Formula	Symmetry	experiment	Method	Remark	E_f [eV per atom]
In2B3PSb4	R3m, no. 160	-	PET-OMat-S (machine-learned potential)	-	0.27
CdZnAl4O8	Cm, no. 8	-	PBE+D3(BJ)	doubtful: it includes the strain energy of another functional's geometry	-2.42
NiCo2Si	Fm-3m, no. 225	-	PET-OMat-S (machine-learned potential)	-	-0.29
Li4AuCuSb2	R3m	-	rev-vdW-DF2	doubtful: it includes the strain energy of another functional's geometry	-0.47
β-trigermanium tetranitride	P63/m, no. 176	Ge3N4 (phase not stated): formation enthalpy -63 kJ/mol	r²SCAN+rVV10	-	-0.23
PbNbO3	Pm-3m, no. 221	-	DFT-r2SCAN	-	-2.17
Sr3GeSe	P3m1, no. 156	-	DFT-r2SCAN	-	-1.04
hexagonal yttrium monoaluminate	-	YAlO3 (perovskite, Pnma): formation enthalpy -1813.4 kJ/mol (298 K)	AM05	doubtful: it includes the strain energy of another functional's geometry	-3.25